DFT results

Compound & Case & Method & Lattice constant a [Å] & Lattice constant b [Å] & Lattice constant c [Å] & Mean distance from the doped site to its 4 nearest neighbours [Å] & Change in volume per atom [%] \\
\hline
β-NaFeO2-type MgSiN$_2$ & Rh$_{\mathrm{Mg}}$ center, substituted fraction x = 1/8 & HSE06 & 5.236 & 6.570 & 4.922 & 2.178 & 0.137 \\